First-principles data

| Formula | Case | Theory | Remark | log₁₀(D / cm² s⁻¹) in charge state +2 at 100 °C | log₁₀(D / cm² s⁻¹) in charge state +2 at 200 °C | log₁₀(D / cm² s⁻¹) in charge state +2 at 300 °C | log₁₀(D / cm² s⁻¹) in charge state +2 at 400 °C |
|---|---|---|---|---|---|---|---|
| V_O in a-InGaZnO₄ (cooling rate 270 K/ps) | 168-atom supercell, sample 4 | HSE06 (relaxed in HSE06) + transition-state theory with r²SCAN prefactors | a learned potential made the glass; not checked against measurements; corrected for the glass's own relaxation | -25.7 | -20.6 | -17.3 | -14.9 |